Relaxed structures from a DFT study of Zr on Mg's site in Mg3CdTe4 (P-43m)

They can include metastable forms and reference structures, such as a clean host or a free molecule. Learned potentials proposed many of the starting structures, and made any amorphous part.

A periodic cell (Cd12Mg35Te48Zr, charge +1, atomic moments summing to 0.7 μB), relaxed in r2SCAN+rVV10:
96
Lattice="6.4584 12.9167 6.4584 6.4584 6.4584 -12.9167 -6.4584 12.9167 -6.4584" pbc="T T T"
Te 1.639 17.725 -14.558
Te 4.815 27.467 -14.544
Mg 3.24 16.146 -12.911
Cd 6.458 19.379 -12.914
Mg 3.26 22.576 -12.884
Cd 0.063 19.304 -12.837
Te 4.85 11.333 -11.335
Te 1.639 14.547 -11.289
Te 8.1 14.571 -11.271
Te -1.641 17.72 -11.264
Te 4.819 17.747 -11.282
Te 1.642 21.017 -11.258
Te 8.086 21.016 -11.285
Te 4.822 24.205 -11.283
Zr 6.46 9.683 -9.685
Mg 3.204 12.944 -9.661
Mg 0.007 16.133 -9.675
Mg 6.458 16.169 -9.685
Mg 3.238 19.37 -9.667
Mg 0.001 22.605 -9.661
Mg 6.455 22.602 -9.686
Mg 3.228 25.825 -9.673
Mg 6.459 29.042 -9.69
Te 1.639 11.274 -8.101
Te -1.64 14.533 -8.095
Te 4.814 14.572 -8.1
Te 1.627 17.74 -8.09
Te 8.094 17.748 -8.088
Te 4.825 21.015 -8.088
Te 1.635 24.199 -8.082
Te 8.093 24.206 -8.094
Te 4.822 27.468 -8.093
Te 4.843 8.039 -8.038
Te 8.068 11.332 -8.042
Cd 0.015 12.922 -6.459
Mg 9.675 16.146 -6.461
Mg -3.197 16.169 -6.491
Cd -0.001 19.379 -6.457
Cd 6.455 19.379 -6.458
Mg 3.225 22.599 -6.453
Mg 9.656 22.578 -6.49
Cd 6.45 25.832 -6.459
Mg 3.228 29.051 -6.456
Mg 3.201 9.716 -6.425
Cd 6.395 12.994 -6.382
Mg 3.225 16.163 -6.449
Te -4.844 14.498 -4.877
Te 1.637 8.087 -4.824
Te -1.633 11.283 -4.844
Te 4.819 11.275 -4.803
Te 1.643 14.551 -4.825
Te 8.104 14.565 -4.799
Te -1.639 17.732 -4.819
Te 4.83 17.747 -4.821
Te 11.277 17.726 -4.816
Te 1.632 21.002 -4.821
Te 8.098 21.016 -4.818
Te 4.824 24.195 -4.826
Mg 9.656 19.345 -3.254
Mg -3.2 19.401 -3.256
Mg 3.237 6.461 -3.227
Mg 0.006 9.701 -3.24
Mg -3.196 12.883 -3.208
Mg 3.222 12.922 -3.214
Mg 0.011 16.144 -3.231
Mg 6.454 16.158 -3.217
Mg 3.227 19.371 -3.229
Mg -0.011 22.591 -3.243
Mg 6.448 22.602 -3.232
Mg 3.225 25.824 -3.243
Te 1.636 4.811 -1.651
Te -1.645 8.108 -1.661
Te 1.64 24.176 -1.654
Te 4.816 8.092 -1.629
Te 1.628 11.283 -1.632
Te -1.64 14.557 -1.644
Te 4.824 14.555 -1.636
Te 1.632 17.738 -1.637
Te 8.098 17.744 -1.621
Te 4.822 21.01 -1.641
Cd 0.065 6.539 -0.076
Mg 3.236 9.702 -0.002
Cd 6.454 12.92 -0.001
Mg 3.224 16.142 -0.005
Cd 0.007 19.373 -0.003
Cd 6.448 19.379 -0.002
Mg 3.228 22.592 -0.005
Te 4.824 11.286 1.636
Te 8.094 14.547 1.634
Te 4.82 17.738 1.624
Te 1.638 21.007 1.634
Mg 3.214 12.911 3.212
Mg 6.453 16.142 3.204
Mg 3.229 19.367 3.216
Te 4.809 14.557 4.802
Cd 6.395 12.843 6.377

A periodic cell (Cd6Mg17Te24Zr, charge +2), relaxed in HSE06:
48
Lattice="6.4584 -6.4584 6.4584 6.4584 -6.4584 -6.4584 6.4584 12.9167 0" pbc="T T T"
Te 8.053 -4.829 -4.821
Te 11.31 -1.65 -4.815
Te 8.091 1.652 -4.793
Te 11.289 4.8 -4.793
Mg 9.755 0.039 -3.293
Mg 9.627 6.415 -3.292
Mg 9.732 -6.506 -3.171
Zr 6.457 -3.228 -3.227
Mg 12.923 3.179 -3.229
Te 4.862 -4.827 -1.635
Te 11.296 -4.826 -1.646
Te 8.062 -1.638 -1.636
Te 14.572 -1.64 -1.628
Te 11.288 1.612 -1.626
Te 4.817 1.654 -1.639
Te 8.096 4.836 -1.629
Te 14.563 4.797 -1.64
Cd 13.043 -6.371 -0.079
Mg 9.754 -3.278 0.04
Mg 16.149 -3.233 0.004
Cd 12.938 -0.016 -0.017
Mg 16.109 3.15 -0.027
Mg 9.69 3.223 -0.031
Mg 3.272 3.301 -0.027
Cd 6.45 6.462 -0.017
Mg 9.627 9.73 0.039
Cd 6.379 0.094 0.079
Cd 13 6.351 0.079
Te 11.323 -8.088 1.632
Te 8.101 -4.826 1.625
Te 4.817 -1.64 1.63
Te 11.283 -1.622 1.617
Te 8.121 1.626 1.623
Te 14.529 1.644 1.644
Te 11.255 4.824 1.623
Te 8.097 8.075 1.617
Mg 6.46 -3.234 3.22
Mg 12.913 -3.186 3.229
Mg 9.707 -0.001 3.224
Mg 6.506 3.23 3.226
Mg 12.869 3.22 3.226
Mg 9.672 6.454 3.225
Mg 9.646 -6.414 3.287
Te 4.827 -4.82 4.804
Te 8.097 -1.648 4.801
Te 11.269 1.629 4.833
Te 14.54 4.818 4.809
Cd 12.8 6.361 6.381

A periodic cell (Cd6Mg17Te24Zr, charge +1, net moment 1 μB), relaxed in HSE06:
48
Lattice="6.4584 -6.4584 6.4584 6.4584 -6.4584 -6.4584 6.4584 12.9167 0" pbc="T T T"
Te 8.081 -4.852 -4.882
Te 11.287 -1.638 -4.821
Te 8.092 1.64 -4.811
Te 11.287 4.811 -4.811
Mg 9.716 0.019 -3.257
Mg 9.664 6.434 -3.256
Mg 9.704 -6.479 -3.206
Zr 6.458 -3.229 -3.23
Mg 12.915 3.203 -3.228
Te 11.281 -4.811 -1.657
Te 8.088 -1.613 -1.583
Te 14.566 -1.638 -1.628
Te 4.824 1.642 -1.642
Te 11.285 1.619 -1.626
Te 8.098 4.828 -1.629
Te 14.556 4.809 -1.644
Te 11.293 8.065 -1.582
Cd 12.977 -6.399 -0.063
Mg 9.733 -3.253 0.032
Mg 16.149 -3.234 0.006
Cd 12.933 -0.011 -0.01
Mg 9.691 3.224 -0.012
Mg 16.123 3.183 -0.028
Mg 3.257 3.269 -0.027
Cd 6.455 6.456 -0.009
Mg 9.647 9.705 0.031
Cd 6.418 0.062 0.055
Cd 12.962 6.385 0.054
Te 11.294 -8.067 1.575
Te 8.102 -4.829 1.632
Te 4.816 -1.635 1.635
Te 11.292 -1.626 1.632
Te 8.106 1.642 1.641
Te 14.551 1.632 1.637
Te 11.272 4.809 1.641
Te 8.088 8.078 1.633
Mg 6.46 -3.232 3.221
Mg 12.921 -3.211 3.23
Mg 9.7 0.002 3.224
Mg 6.481 3.245 3.227
Mg 12.896 3.205 3.226
Mg 9.682 6.452 3.225
Mg 9.672 -6.44 3.253
Te 4.828 -4.829 4.806
Te 8.096 -1.637 4.803
Te 11.277 1.627 4.833
Te 14.556 4.803 4.799
Cd 12.864 6.388 6.397

A periodic cell (Cd6Mg17Te24Zr, net moment 2 μB), relaxed in HSE06 with forces of up to 0.13 eV/Å left:
48
Lattice="6.4584 -6.4584 6.4584 6.4584 -6.4584 -6.4584 6.4584 12.9167 0" pbc="T T T"
Te 8.136 -4.866 -4.874
Te 11.278 -1.628 -4.834
Te 8.096 1.625 -4.835
Te 11.285 4.826 -4.835
Mg 9.706 -6.476 -3.232
Zr 6.462 -3.232 -3.233
Mg 12.912 -3.208 -3.231
Mg 9.707 0.019 -3.234
Mg 6.468 3.214 -3.233
Mg 12.91 3.235 -3.233
Mg 9.675 6.434 -3.235
Te 11.272 -4.803 -1.651
Te 8.106 11.254 -1.654
Te 8.139 -1.597 -1.596
Te 14.556 -1.635 -1.632
Te 4.837 1.62 -1.647
Te 11.293 1.644 -1.629
Te 8.091 4.804 -1.633
Te 14.541 4.83 -1.647
Te 11.243 8.049 -1.598
Cd 12.913 -6.439 -0.032
Mg 9.704 -3.23 0.026
Mg 16.149 -3.234 -0.001
Cd 6.467 0.015 0.019
Cd 12.919 -0.006 -0.004
Mg 3.251 3.229 -0.026
Mg 9.689 3.224 0.006
Mg 16.13 3.224 -0.025
Cd 12.91 6.431 0.017
Cd 6.468 6.453 -0.006
Mg 9.675 9.681 0.023
Te 11.244 -8.055 1.585
Te 8.08 -4.821 1.629
Te 4.837 -1.645 1.631
Te 14.561 1.623 1.626
Te 8.082 8.085 1.65
Te 11.299 -1.634 1.65
Te 8.093 1.649 1.655
Te 11.282 4.803 1.656
Mg 9.67 -6.447 3.224
Mg 6.46 -3.232 3.231
Mg 9.688 -0.003 3.23
Mg 12.923 3.202 3.226
Mg 9.693 6.457 3.233
Te 4.83 -4.829 4.825
Te 8.093 -1.636 4.821
Te 11.285 1.625 4.828
Cd 12.929 6.43 6.428

A periodic cell (Cd6Mg17Te24Zr, charge -1, net moment 1 μB), relaxed in HSE06:
48
Lattice="6.4584 -6.4584 6.4584 6.4584 -6.4584 -6.4584 6.4584 12.9167 0" pbc="T T T"
Te 8.195 -4.875 -4.859
Te 11.251 4.893 -4.83
Zr 6.606 -2.906 -3.473
Mg 9.507 -0.059 -3.361
Mg 12.846 3.228 -3.266
Mg 12.814 -3.28 -3.169
Mg 9.678 6.545 -3.237
Mg 9.777 -6.403 -3.12
Te 4.882 -4.687 -1.75
Te 14.536 -1.594 -1.715
Te 4.854 1.649 -1.652
Te 11.211 1.593 -1.724
Te 14.488 4.838 -1.702
Te 8.101 4.888 -1.649
Te 11.447 -4.973 -1.512
Te 8.184 -1.619 -1.449
Cd 6.436 -6.402 -0.082
Mg 3.242 -3.193 -0.055
Mg 16.148 -3.142 -0.061
Cd 12.854 -0.013 -0.083
Mg 9.689 3.234 -0.071
Mg 16.007 3.189 -0.062
Cd 12.881 -12.877 0.006
Mg 9.83 -3.379 -0.005
Mg 3.216 3.296 -0.047
Cd 6.455 6.493 -0.007
Cd 6.435 0.058 0.063
Cd 13.929 -7.438 0.996
Te 10.975 -8.062 1.587
Te 8.043 -4.81 1.609
Te 14.567 -4.648 1.571
Te 4.784 -1.609 1.627
Te 11.289 -1.626 1.614
Te 14.459 1.612 1.601
Te 8.092 1.717 1.626
Te 4.857 4.842 1.613
Te 11.264 4.869 1.563
Te 8.093 8.156 1.596
Mg 6.451 -3.181 3.201
Mg 12.939 -3.187 3.213
Mg 9.701 0.045 3.168
Mg 12.888 3.277 3.18
Mg 9.676 6.498 3.177
Mg 9.6 -6.385 3.276
Te 8.131 -1.607 4.697
Te 4.806 -4.789 4.801
Te 11.286 1.678 4.797
Te 14.49 4.851 4.833

A periodic cell (Cd6Mg17Te24Zr, charge -2, net moment 2 μB), relaxed in HSE06 with forces of up to 0.15 eV/Å left:
48
Lattice="6.4584 -6.4584 6.4584 6.4584 -6.4584 -6.4584 6.4584 12.9167 0" pbc="T T T"
Cd 6.49 -6.395 -6.427
Te 8.203 -4.864 -4.839
Te 11.26 4.905 -4.846
Zr 6.591 -2.942 -3.415
Mg 9.417 -0.159 -3.419
Mg 12.823 3.231 -3.258
Mg 12.817 -3.269 -3.163
Mg 6.478 3.249 -3.228
Mg 9.677 6.546 -3.25
Mg 9.769 -6.388 -3.128
Te 11.172 1.573 -1.765
Te 4.861 -4.695 -1.746
Te 14.54 -1.577 -1.711
Te 14.473 4.838 -1.71
Te 8.108 4.887 -1.653
Te 11.271 -11.247 -1.632
Te 4.845 1.647 -1.627
Te 11.443 -4.954 -1.518
Te 8.185 -1.617 -1.42
Cd 6.425 -6.391 -0.088
Mg 3.244 -3.183 -0.057
Cd 12.824 -0.001 -0.1
Mg 9.697 3.225 -0.078
Mg 9.817 -3.359 -0.01
Mg 16.138 -3.134 -0.045
Mg 16.029 3.238 -0.038
Mg 3.195 3.312 -0.011
Cd 6.476 6.504 -0.01
Cd 6.47 0.033 0.06
Cd 13.93 -7.512 1.013
Te 10.998 -8.002 1.53
Te 8.037 -4.812 1.609
Te 14.553 -4.631 1.565
Te 4.78 -1.61 1.636
Te 11.305 -1.629 1.628
Te 14.458 1.61 1.58
Te 8.095 1.739 1.639
Te 4.897 4.846 1.604
Te 11.266 4.861 1.572
Te 8.097 8.171 1.609
Mg 9.631 -6.407 3.246
Mg 6.444 -3.19 3.194
Mg 9.697 0.041 3.156
Mg 12.897 3.265 3.178
Mg 9.692 6.512 3.188
Te 8.135 -1.617 4.669
Te 11.281 1.679 4.801
Te 14.496 4.841 4.813

A periodic cell (Cd6Mg17Te24Zr, charge -4, net moment 2 μB), relaxed in HSE06 with forces of up to 0.15 eV/Å left:
48
Lattice="6.4584 -6.4584 6.4584 6.4584 -6.4584 -6.4584 6.4584 12.9167 0" pbc="T T T"
Te 11.291 4.848 -4.937
Te 8.188 -4.951 -4.769
Te 11.359 -1.611 -4.791
Zr 6.596 -2.903 -3.484
Mg 9.489 -0.112 -3.345
Mg 12.883 -3.276 -3.178
Mg 12.839 3.32 -3.155
Mg 9.839 -6.425 -3.07
Mg 9.849 6.359 -3.04
Te 4.855 -4.488 -1.82
Te 8.212 -8.152 -1.664
Te 14.522 -1.562 -1.669
Te 11.229 1.534 -1.718
Te 7.93 4.84 -1.657
Te 11.334 -11.181 -1.586
Te 1.659 -1.637 -1.624
Te 11.447 -4.868 -1.504
Te 8.161 -1.599 -1.451
Te 4.713 1.684 -1.537
Cd 11.842 5.496 -1.102
Mg 9.883 3.475 -0.169
Mg 16.126 -3.162 -0.073
Mg 9.673 -3.421 0.041
Mg 3.304 -3.172 0.003
Cd 0.058 0.032 -0.027
Cd 12.868 0.02 -0.005
Cd 6.489 0.095 0.043
Mg 16.086 3.206 0.095
Mg 3.04 3.395 0.14
Cd 6.489 6.505 0.066
Cd 13.961 -7.426 0.995
Te 11.043 -7.886 1.533
Te 7.911 -4.963 1.487
Te 8.173 1.832 1.549
Te 11.239 -1.643 1.59
Te 14.558 -4.598 1.658
Te 4.865 -1.584 1.663
Te 14.56 1.512 1.71
Te 8.122 8.17 1.664
Te 11.324 4.83 1.841
Mg 6.564 -3.26 3.115
Mg 9.673 0.071 3.104
Mg 9.553 -6.314 3.206
Mg 12.768 -3.239 3.256
Mg 12.957 3.186 3.282
Mg 9.745 6.529 3.286
Te 8.127 -1.578 4.633
Te 11.265 1.603 4.843

A periodic cell (Cd6Mg17Te24Zr, charge -3, net moment 1 μB), relaxed in HSE06:
48
Lattice="6.4584 -6.4584 6.4584 6.4584 -6.4584 -6.4584 6.4584 12.9167 0" pbc="T T T"
Te 11.291 4.845 -4.922
Te 8.19 -4.954 -4.807
Te 11.32 -1.616 -4.787
Zr 6.632 -2.909 -3.474
Mg 9.553 -0.028 -3.304
Mg 12.872 -3.281 -3.177
Mg 12.875 3.321 -3.17
Mg 9.839 -6.436 -3.058
Mg 9.853 6.363 -3.03
Te 4.855 -4.432 -1.853
Te 14.514 -1.573 -1.669
Te 11.259 1.582 -1.678
Te 11.317 -11.176 -1.618
Te 8.216 -8.144 -1.645
Te 1.653 -1.623 -1.613
Te 4.727 1.677 -1.582
Te 7.939 4.837 -1.644
Te 11.44 -4.881 -1.497
Te 8.181 -1.578 -1.45
Cd 11.846 5.515 -1.093
Mg 16.136 -3.165 -0.082
Mg 9.848 3.462 -0.126
Mg 3.29 -3.167 0.012
Cd 12.888 0.02 0.007
Mg 9.69 -3.437 0.065
Cd 6.438 0.123 0.056
Mg 16.073 3.177 0.08
Mg 3.09 3.368 0.069
Cd 6.466 6.495 0.065
Cd 13.957 -7.413 0.996
Te 7.903 -4.97 1.475
Te 11.05 -7.94 1.575
Te 14.567 -4.625 1.644
Te 11.237 -1.636 1.587
Te 8.154 1.798 1.553
Te 8.118 8.155 1.648
Te 4.865 -1.583 1.661
Te 14.57 1.51 1.727
Te 11.322 4.826 1.83
Mg 6.575 -3.258 3.118
Mg 9.678 0.067 3.124
Mg 9.525 -6.312 3.204
Mg 12.797 -3.222 3.236
Mg 12.955 3.189 3.278
Mg 9.725 6.512 3.269
Te 8.115 -1.571 4.667
Te 11.27 1.606 4.838
Cd 6.444 -6.444 6.385

A periodic cell (Cd6Mg17Te24Zr, charge -1, net moment 3 μB), relaxed in HSE06 with forces of up to 0.13 eV/Å left:
48
Lattice="6.4584 -6.4584 6.4584 6.4584 -6.4584 -6.4584 6.4584 12.9167 0" pbc="T T T"
Cd 6.479 -6.428 -6.427
Te 8.177 -4.818 -4.876
Te 11.23 4.868 -4.861
Te 11.275 -1.617 -4.847
Te 8.145 1.716 -4.826
Zr 6.491 -2.989 -3.44
Mg 12.878 3.277 -3.286
Mg 9.777 -6.341 -3.164
Mg 12.792 -3.275 -3.173
Mg 9.695 0.047 -3.244
Mg 9.687 6.521 -3.233
Te 8.038 -8.025 -1.73
Te 4.857 -4.726 -1.718
Te 14.518 -1.611 -1.696
Te 4.899 1.584 -1.658
Te 8.091 4.857 -1.659
Te 11.274 -11.271 -1.636
Te 8.203 -1.6 -1.598
Te 11.308 1.675 -1.643
Te 11.456 -4.966 -1.498
Cd 6.439 -6.397 -0.054
Mg 9.791 -3.322 -0.077
Mg 16.13 -3.193 -0.073
Mg 3.285 3.213 -0.078
Mg 16.011 3.216 -0.113
Mg 3.243 -3.194 -0.043
Cd 6.537 -0.035 0.033
Cd 12.887 -0.027 -0.015
Mg 9.678 3.252 -0.026
Cd 6.459 6.467 -0.001
Cd 13.606 -7.293 0.834
Te 10.936 -8.012 1.536
Te 8.035 -4.747 1.596
Te 4.793 -1.594 1.625
Te 11.264 -1.64 1.63
Te 14.505 1.628 1.605
Te 8.079 1.709 1.647
Te 11.272 4.868 1.599
Te 8.089 8.139 1.605
Mg 9.582 -6.356 3.247
Mg 6.414 -3.184 3.215
Mg 12.917 -3.219 3.21
Mg 9.679 0.041 3.196
Mg 12.903 3.262 3.186
Mg 9.675 6.493 3.205
Te 8.145 -1.659 4.755
Te 11.296 1.654 4.799
Te 14.509 4.841 4.814

A periodic cell (Cd6Mg17Te24Zr, charge +2), relaxed in DD-RSH-CAM:
48
Lattice="6.4584 -6.4584 6.4584 6.4584 -6.4584 -6.4584 6.4584 12.9167 0" pbc="T T T"
Te 8.059 -4.824 -4.816
Te 11.304 -1.655 -4.811
Te 8.094 1.657 -4.791
Te 11.285 4.796 -4.79
Mg 9.756 0.042 -3.295
Mg 9.626 6.413 -3.293
Mg 9.734 -6.508 -3.169
Zr 6.457 -3.228 -3.227
Mg 12.923 3.18 -3.229
Te 11.292 -4.821 -1.65
Te 4.855 -4.822 -1.64
Te 8.069 -1.644 -1.642
Te 14.575 -1.644 -1.632
Te 11.284 1.616 -1.629
Te 4.815 1.659 -1.642
Te 8.099 4.831 -1.632
Te 14.567 4.793 -1.643
Cd 13.042 -6.371 -0.079
Mg 9.755 -3.28 0.042
Mg 16.149 -3.233 0.004
Cd 12.937 -0.016 -0.016
Mg 16.108 3.148 -0.03
Mg 9.69 3.223 -0.029
Mg 3.272 3.303 -0.029
Cd 6.449 6.462 -0.017
Mg 9.625 9.732 0.041
Cd 6.381 0.093 0.078
Cd 12.998 6.352 0.078
Te 11.317 -8.093 1.637
Te 8.105 -4.822 1.629
Te 4.814 -1.643 1.633
Te 11.279 -1.627 1.621
Te 8.124 1.63 1.627
Te 14.534 1.649 1.649
Te 11.252 4.82 1.627
Te 8.1 8.08 1.622
Mg 6.46 -3.234 3.221
Mg 12.913 -3.187 3.228
Mg 9.707 0 3.223
Mg 6.506 3.231 3.226
Mg 12.869 3.219 3.226
Mg 9.672 6.453 3.224
Mg 9.645 -6.411 3.288
Te 4.823 -4.817 4.799
Te 8.101 -1.651 4.796
Te 11.265 1.633 4.83
Te 14.546 4.813 4.804
Cd 12.801 6.362 6.381

A periodic cell (Cd6Mg17Te24Zr, charge +1, net moment 1 μB), relaxed in DD-RSH-CAM with forces of up to 0.18 eV/Å left:
48
Lattice="6.4584 -6.4584 6.4584 6.4584 -6.4584 -6.4584 6.4584 12.9167 0" pbc="T T T"
Te 8.075 -4.841 -4.867
Te 11.279 -1.644 -4.817
Te 8.095 1.642 -4.809
Te 11.283 4.81 -4.808
Mg 9.714 0.017 -3.255
Mg 9.666 6.435 -3.253
Mg 9.703 -6.478 -3.208
Zr 6.456 -3.229 -3.229
Mg 12.917 3.206 -3.228
Te 11.276 -4.805 -1.662
Te 4.84 -4.84 -1.596
Te 8.082 -1.625 -1.597
Te 14.57 -1.641 -1.631
Te 4.819 1.645 -1.643
Te 11.282 1.624 -1.632
Te 8.1 4.821 -1.635
Te 14.563 4.806 -1.646
Cd 12.974 -6.401 -0.061
Mg 9.729 -3.251 0.028
Mg 16.15 -3.234 0.008
Cd 12.932 -0.011 -0.01
Mg 9.69 3.224 -0.012
Mg 16.128 3.187 -0.024
Mg 3.252 3.265 -0.024
Cd 6.454 6.455 -0.008
Mg 9.652 9.704 0.027
Cd 6.42 0.059 0.052
Cd 12.96 6.388 0.051
Te 11.301 -8.078 1.59
Te 8.106 -4.824 1.635
Te 4.813 -1.64 1.637
Te 11.289 -1.633 1.635
Te 8.108 1.646 1.645
Te 14.559 1.637 1.642
Te 11.27 4.805 1.646
Te 8.092 8.086 1.636
Mg 9.675 -6.44 3.25
Mg 6.46 -3.232 3.222
Mg 12.919 -3.214 3.229
Mg 9.699 0 3.223
Mg 6.481 3.247 3.226
Mg 12.896 3.203 3.226
Mg 9.682 6.454 3.224
Te 4.825 -4.824 4.805
Te 8.099 -1.642 4.803
Te 11.272 1.629 4.83
Te 14.563 4.797 4.793
Cd 12.867 6.39 6.399

A periodic cell (Cd6Mg17Te24Zr, net moment 2 μB), relaxed in DD-RSH-CAM:
48
Lattice="6.4584 -6.4584 6.4584 6.4584 -6.4584 -6.4584 6.4584 12.9167 0" pbc="T T T"
Te 8.149 -4.87 -4.879
Te 11.275 -1.631 -4.831
Te 8.1 1.63 -4.832
Te 11.28 4.822 -4.831
Mg 9.709 -6.477 -3.232
Zr 6.462 -3.232 -3.232
Mg 12.912 -3.208 -3.232
Mg 9.709 0.021 -3.234
Mg 6.468 3.214 -3.234
Mg 12.909 3.235 -3.233
Mg 9.672 6.431 -3.235
Te 11.27 -4.799 -1.654
Te 4.835 1.624 -1.652
Te 14.545 4.826 -1.653
Te 8.153 -1.591 -1.592
Te 14.558 -1.639 -1.635
Te 11.289 1.649 -1.632
Te 8.093 4.798 -1.636
Te 11.228 8.044 -1.593
Cd 12.914 -6.438 -0.033
Mg 9.707 -3.229 0.028
Mg 16.149 -3.234 -0.002
Cd 6.467 0.017 0.02
Cd 12.918 -0.007 -0.005
Mg 3.254 3.23 -0.027
Mg 9.689 3.224 0.007
Mg 16.127 3.224 -0.026
Cd 12.91 6.43 0.019
Cd 6.468 6.453 -0.007
Mg 9.672 9.68 0.025
Te 11.23 -8.05 1.58
Te 8.083 -4.816 1.632
Te 4.834 -1.65 1.634
Te 14.564 1.626 1.63
Te 11.296 -1.637 1.655
Te 8.097 1.653 1.659
Te 11.278 4.799 1.66
Te 8.085 8.089 1.655
Mg 9.669 -6.444 3.224
Mg 6.46 -3.232 3.232
Mg 9.688 -0.002 3.229
Mg 12.923 3.202 3.227
Mg 9.691 6.456 3.233
Te 4.825 -4.826 4.821
Te 8.098 -1.639 4.817
Te 11.281 1.629 4.824
Te 14.569 4.792 4.8
Cd 12.928 6.429 6.427

A periodic cell (Cd6Mg17Te24Zr, charge -1, net moment 1 μB), relaxed in DD-RSH-CAM:
48
Lattice="6.4584 -6.4584 6.4584 6.4584 -6.4584 -6.4584 6.4584 12.9167 0" pbc="T T T"
Te 8.203 -4.873 -4.852
Te 11.248 4.89 -4.829
Zr 6.603 -2.908 -3.471
Mg 9.512 -0.058 -3.356
Mg 12.846 3.23 -3.267
Mg 12.817 -3.279 -3.17
Mg 9.675 6.541 -3.239
Mg 9.779 -6.408 -3.12
Te 4.871 -4.687 -1.753
Te 14.539 -1.598 -1.718
Te 11.21 1.601 -1.724
Te 4.852 1.65 -1.656
Te 14.491 4.834 -1.706
Te 8.103 4.883 -1.652
Te 11.442 -4.966 -1.517
Te 8.194 -1.624 -1.453
Cd 6.436 -6.402 -0.081
Mg 3.239 -3.192 -0.053
Mg 16.148 -3.142 -0.062
Cd 12.855 -0.013 -0.082
Mg 9.688 3.236 -0.069
Mg 16.006 3.19 -0.063
Cd 12.884 -12.875 0.007
Mg 9.83 -3.377 0
Mg 3.219 3.293 -0.046
Cd 6.453 6.492 -0.007
Cd 6.44 0.054 0.061
Cd 13.906 -7.417 0.976
Te 10.965 -8.065 1.59
Te 8.047 -4.807 1.614
Te 14.577 -4.641 1.581
Te 4.782 -1.614 1.629
Te 11.287 -1.629 1.62
Te 14.464 1.616 1.605
Te 8.095 1.72 1.629
Te 4.852 4.837 1.617
Te 11.261 4.865 1.569
Te 8.096 8.159 1.601
Mg 6.45 -3.182 3.201
Mg 12.937 -3.187 3.213
Mg 9.7 0.046 3.167
Mg 12.889 3.276 3.18
Mg 9.675 6.497 3.177
Mg 9.599 -6.386 3.274
Te 8.14 -1.616 4.691
Te 4.802 -4.786 4.798
Te 11.281 1.681 4.793
Te 14.493 4.847 4.829

A periodic cell (Cd6Mg17Te24Zr, charge -2, net moment 2 μB), relaxed in DD-RSH-CAM with forces of up to 0.10 eV/Å left:
48
Lattice="6.4584 -6.4584 6.4584 6.4584 -6.4584 -6.4584 6.4584 12.9167 0" pbc="T T T"
Cd 6.49 -6.396 -6.429
Te 8.214 -4.87 -4.844
Te 11.258 4.902 -4.844
Zr 6.584 -2.953 -3.404
Mg 9.419 -0.157 -3.419
Mg 12.823 3.231 -3.259
Mg 9.673 6.542 -3.252
Mg 12.821 -3.269 -3.164
Mg 6.477 3.25 -3.228
Mg 9.771 -6.392 -3.129
Te 11.17 1.58 -1.767
Te 4.844 -4.704 -1.737
Te 14.544 -1.58 -1.714
Te 14.477 4.833 -1.716
Te 8.11 4.882 -1.655
Te 11.265 -11.245 -1.637
Te 4.843 1.65 -1.631
Te 11.439 -4.948 -1.522
Te 8.198 -1.613 -1.414
Cd 6.428 -6.395 -0.086
Mg 3.24 -3.181 -0.054
Cd 12.824 -0.001 -0.1
Mg 9.697 3.226 -0.077
Mg 9.818 -3.358 -0.004
Mg 16.139 -3.133 -0.046
Mg 16.029 3.24 -0.039
Mg 3.197 3.312 -0.011
Cd 6.475 6.503 -0.01
Cd 6.471 0.034 0.061
Cd 13.918 -7.496 0.999
Te 10.992 -8.002 1.529
Te 8.04 -4.809 1.614
Te 14.561 -4.62 1.572
Te 4.778 -1.615 1.637
Te 11.304 -1.631 1.633
Te 14.461 1.615 1.583
Te 8.1 1.742 1.641
Te 4.895 4.842 1.608
Te 11.262 4.857 1.576
Te 8.1 8.173 1.614
Mg 9.632 -6.406 3.243
Mg 6.443 -3.191 3.193
Mg 9.697 0.042 3.155
Mg 12.897 3.266 3.179
Mg 9.691 6.511 3.188
Te 8.142 -1.624 4.66
Te 11.278 1.683 4.797
Te 14.5 4.838 4.808

A periodic cell (Cd6Mg17Te24Zr, charge -3, net moment 1 μB), relaxed in DD-RSH-CAM:
48
Lattice="6.4584 -6.4584 6.4584 6.4584 -6.4584 -6.4584 6.4584 12.9167 0" pbc="T T T"
Te 11.286 4.841 -4.92
Te 8.198 -4.949 -4.804
Te 11.315 -1.621 -4.785
Zr 6.628 -2.911 -3.474
Mg 9.56 -0.027 -3.3
Mg 12.874 -3.279 -3.177
Mg 12.873 3.321 -3.172
Mg 9.84 -6.438 -3.059
Mg 9.853 6.358 -3.028
Te 4.844 -4.429 -1.853
Te 8.222 -8.15 -1.654
Te 14.518 -1.577 -1.672
Te 11.257 1.586 -1.679
Te 11.312 -11.174 -1.621
Te 1.655 -1.627 -1.615
Te 4.726 1.677 -1.589
Te 7.938 4.831 -1.648
Te 11.437 -4.876 -1.501
Te 8.189 -1.582 -1.456
Cd 11.867 5.534 -1.07
Mg 16.137 -3.165 -0.083
Mg 9.846 3.463 -0.128
Mg 3.288 -3.165 0.014
Cd 12.889 0.018 0.008
Mg 9.691 -3.435 0.066
Cd 6.442 0.12 0.053
Mg 16.07 3.176 0.077
Mg 3.095 3.363 0.067
Cd 6.464 6.494 0.064
Cd 13.936 -7.391 0.974
Te 7.908 -4.965 1.479
Te 11.039 -7.946 1.578
Te 11.234 -1.64 1.591
Te 8.156 1.8 1.557
Te 14.577 -4.62 1.653
Te 4.861 -1.586 1.664
Te 14.574 1.514 1.731
Te 8.122 8.157 1.652
Te 11.314 4.818 1.84
Mg 6.569 -3.258 3.118
Mg 9.677 0.067 3.124
Mg 9.523 -6.315 3.204
Mg 12.796 -3.222 3.234
Mg 12.957 3.188 3.279
Mg 9.724 6.513 3.27
Te 8.124 -1.583 4.66
Te 11.265 1.608 4.834
Cd 6.445 -6.443 6.388
